Calculated properties

3C-SiC (F-43m), Be on Si's site, charge -2 by HSE06 => distance between Be and its 4 nearest C neighbours 1.89 Å, Be–C stretching force constant for the 4 nearest C neighbors 2.8 eV/Å²